Calculations on the etch step CH3F(g) → CH3 (on 1 Ru) + F (on 1 Ru) (CH3F breaking its C-F bond) on clean RuO2(110) (1.18 nm² cell) with r2SCAN+rVV10 (remark: r2SCAN+rVV10's magnetism here may be an artefact) yield a Bader atomic charge of the reacting carbon atom in the transition-state structure of 0.00 e and a Bader atomic charge of the reacting fluorine atom in the transition-state structure of -0.58 e.